Calculated properties

Formula & Case & Theory & Remark & Enthalpy minus the summed enthalpies of the isolated reactants, all at 298 K [kJ/mol] \\
\hline
initial complex formed between MoO₂Br₂ and SiF₂ in the gas phase en route to the insertion product MoO₂(SiBrF₂)Br & singlet & PBE0-D3(BJ)//ωB97X-D3(BJ) & not checked against measurements & -28.3 \\
the reactant complex of the gas-phase addition MoO2I2 + NH3 → Mo(NH2O)(OH)I2 & singlet & ωB97M-V//ωB97X-D3(BJ) & not checked against measurements & -62.6 \\
prereaction complex for gas-phase formation of Ir(HCOO)(CO)₃ and CH₃CHCH₂ from Ir(CH₂CHCH₂)(CO)₃ and HCOOH by protonolysis & singlet & PW6B95-D3(BJ)//ωB97X-D3(BJ) & not checked against measurements & -22.0 \\
reactant-complex minimum on the gas-phase potential energy surface for the oxidative addition CuCl + HI → CuHClI & singlet & ωB97M-V//ωB97X-D3(BJ) & not checked against measurements & -89.3 \\
reactant complex (RC) of the silylation TaF₅(g) + SiH₂Cl₂(g) → Ta(SiHCl₂)F₄(g) + HF(g) & singlet & ωB97M-V//ωB97X-D3(BJ) & not checked against measurements & -32.2 \\
exit-channel complex of the gas-phase MoO₂F₂ + H → MoO₂F + HF abstraction & doublet & PBE0-D3(BJ)//ωB97X-D3(BJ) & not checked against measurements & -56.2 \\
prereaction complex for gas-phase formation of MoO₂(HCOO)I and HI from MoO₂I₂ and HCOOH by protonolysis & singlet & PW6B95-D3(BJ)//ωB97X-D3(BJ) & not checked against measurements & -42.0 \\
product complex for the gas-phase ligand-exchange reaction TaCl₅ + AlI₃ → TaCl₄I + AlClI₂ & singlet & ωB97M-V//ωB97X-D3(BJ) & not checked against measurements & -86.5 \\
reactant complex for HfCl₄ + Si(OH)(OSiH₃)₃ → Hf(OSi(OSiH₃)₃)Cl₃ + HCl in the gas phase & singlet; second reactant: a molecular model of a lone silanol; surface modeled: silica & r2SCAN-D4//ωB97X-D3(BJ) & not checked against measurements & -73.8 \\
intermediate of the gas-phase ligand exchange WOCl4 + Al(N(CH3)2)3 → WO(N(CH3)2)Cl3 + Al(N(CH3)2)2Cl & singlet, with both the old and the new bonds & r2SCAN-D4//ωB97X-D3(BJ) (ωB97X-V for some structures) & not checked against measurements & -143.5 \\
reactant-complex minimum on the gas-phase potential energy surface for the oxidative addition PtCl₂(CO) + HI → PtHCl₂I(CO) & singlet & ωB97M-V//ωB97X-D3(BJ) & not checked against measurements & -101.3 \\
post-reaction complex of the abstraction WCl₅ + CH₃ → WCl₄ + CH₃Cl in the gas phase & triplet & PW6B95-D3(BJ)//ωB97X-D3(BJ) & not checked against measurements; strong spin-orbit coupling is left out & -133.0 \\
product complex for Si(OCH₃)₃(CH₂CH₂CH₃) + SiF(OSiH₃)₃ → SiF(OCH₃)₂(CH₂CH₂CH₃) + Si(OCH₃)(OSiH₃)₃ in the gas phase & singlet; second reactant: a molecular model of a fluoride; surface modeled: silica & PBE0-D3(BJ)//ωB97X-D3(BJ) & not checked against measurements & -35.6 \\
prereaction complex for gas-phase formation of SiHCl₂NHN(CH₃)₂ and HCl from SiHCl₃ and (CH₃)₂NNH₂ by protonolysis & singlet & ωB97M-V//ωB97X-D3(BJ) & not checked against measurements & -28.9 \\
intermediate in the gas-phase ligand-exchange reaction RhCl₃ + AlI₃ → RhCl₂I + AlClI₂ & singlet, with both the old and the new bonds & r2SCAN-D4//ωB97X-D3(BJ) & not checked against measurements; a ground state's spin is unsure & -219.7 \\
reactant complex of the gas-phase protolysis MoO2Br2 + (CH3)3CNH2 → MoO2((CH3)3CNH)Br + HBr & singlet & PW6B95-D3(BJ)//ωB97X-D3(BJ) & not checked against measurements & -78.1 \\
the reactant complex of the gas-phase oxidative addition Pt(CH3)2 + CH3CH2I → Pt(C2H5)(CH3)2I & singlet & r2SCAN-D4//ωB97X-D3(BJ) & not checked against measurements & -69.2 \\
product complex of the gas-phase silylation Mo(CH2CHCH2)Cp(CO)2 + SiH4 → Mo(SiH3)Cp(CO)2 + CH3CHCH2 & singlet & PBE0-D3(BJ)//ωB97X-D3(BJ) & not checked against measurements & -23.3 \\
product-side complex in the gas-phase protolytic ligand exchange Hf(CH₃O)₄ + HCl → Hf(CH₃O)₃Cl + CH₃OH & singlet & PW6B95-D3(BJ)//ωB97X-D3(BJ) & not checked against measurements & -89.3 \\
reactant complex of the gas-phase oxidative addition MoCp(CO)(NO) + HCl → MoHCpCl(CO)(NO) & singlet & PBE0-D3(BJ)//ωB97X-D3(BJ) (ωB97X-V for some structures) & not checked against measurements & -73.2 \\
product complex for MoF₆ + SiH(NH₂)₃ → MoHF₅ + SiF(NH₂)₃ in the gas phase & singlet; second reactant: a molecular model of a hydride on nitride; surface modeled: silicon nitride & PBE0-D3(BJ)//ωB97X-D3(BJ) & not checked against measurements & -140.6 \\
initial complex formed between SiBr₄ and SiH₂ in the gas phase en route to the insertion product SiH₂BrSiBr₃ & singlet & r2SCAN-D4//ωB97X-D3(BJ) & not checked against measurements & -39.5 \\
product complex of the gas-phase silylation Cu(acac)2 + SiH4 → Cu(SiH3)(acac) + Hacac & doublet; Hacac: acetylacetone (enol), acac: acetylacetonate & PW6B95-D3(BJ)//ωB97X-D3(BJ) & not checked against measurements & 69.8 \\
product complex of the gas-phase reaction RuCp2 + SiH(NH2)3 → RuHCp + Si(NH2)3(cyclo[CHCHCHCHCH]) & singlet; second reactant: a molecular model of a hydride on nitride; surface modeled: silicon nitride & PW6B95-D3(BJ)//ωB97X-D3(BJ) & not checked against measurements & 90.8 \\
intermediate in the gas-phase ligand-exchange reaction MoOF₄ + AlI₃ → MoOF₃I + AlFI₂ & singlet, with both the old and the new bonds, off the path & PW6B95-D3(BJ)//ωB97X-D3(BJ) & not checked against measurements & -86.1 \\
reactant complex of the gas-phase reaction CoCp(CO) + B(OH)(OSiH3)2 → CoH(OB(OSiH3)2)Cp(CO) & triplet; second reactant: a molecular model of boron's hydroxyl; surface modeled: silica & PW6B95-D3(BJ)//ωB97X-D3(BJ) & not checked against measurements & -42.8 \\
intermediate in the gas-phase ligand-exchange reaction MoO₂Br₂ + AlCl₃ → MoO₂BrCl + AlBrCl₂ & singlet, with both the old and the new bonds & PBE0-D3(BJ)//ωB97X-D3(BJ) & not checked against measurements & -48.2 \\
product complex of the gas-phase reaction Hf(CH3)2Cp2 + Si(OH)(OSiH3)3 → Hf(CH3)Cp2(OH) + Si(CH3)(OSiH3)3 & singlet; second reactant: a molecular model of a lone silanol; surface modeled: silica & PW6B95-D3(BJ)//ωB97X-D3(BJ) & not checked against measurements & -92.0 \\
product complex for the gas-phase ligand-exchange reaction AlF₃ + SiH₂Cl₂ → AlClF₂ + SiH₂ClF & singlet & ωB97M-V//ωB97X-D3(BJ) & not checked against measurements & -91.4 \\
entrance-channel complex of the gas-phase NbCl₅ + SiH(CH₃)₃ → NbHCl₄ + SiCl(CH₃)₃ exchange reaction & singlet & ωB97M-V//ωB97X-D3(BJ) & not checked against measurements & -42.7 \\
exit-channel complex of the gas-phase AlH(CH₃)₂ + O → Al(CH₃)₂ + OH abstraction & triplet & r2SCAN-D4//ωB97X-D3(BJ) & not checked against measurements & -317.1 \\
reactant complex of the gas-phase ligand exchange Ru(EtCp)(dmpd) + Al(CH3)3 → Ru(EtCp)(CH3) + Al(dmpd)(CH3)2 & singlet; dmpd: 2,4-dimethylpentadienyl & PW6B95-D3(BJ)//ωB97X-D3(BJ) & not checked against measurements & -59.0 \\